We ran r2SCAN+rVV10 and r2SCAN on ordered GaSb0.75As0.25 (I-42m, tetragonal) and found that its largest squared electromechanical coupling factor for thickness-shear vibration is 0.8 %, its maximum e31,f of a clamped film is 0.24 C/m² and its max. energy harvesting FoM is 0.4 GPa.

When Cu2FeSnS4 (CFTS) (P-42m, tetragonal) is calculated with r2SCAN+U and PBEsol+U, the C11 is 100 GPa, the C12 is 68.6 GPa, the C13 is 62.2 GPa, the C33 is 96.1 GPa, the C44 is 40.4 GPa and the C66 is 45.1 GPa.

When Ba6Mg7F26 (Immm, orthorhombic) is calculated with r²SCAN, the centre of the most intense infrared absorption band is 451 1/cm, the band strength A of the most intense IR absorption is 847 km/mol, the total integrated IR intensity is 9700 km/mol and the maximum polar LO phonon wavenumber is 583 1/cm.

When BaSr2Fe2O6 (I4/mmm) is calculated with r2SCAN+U, the average on-site force constant of Ba is 123 N/m, the average on-site force constant of Sr is 108 N/m, the average on-site force constant of Fe is 281 N/m and the average on-site force constant of O is 144 N/m.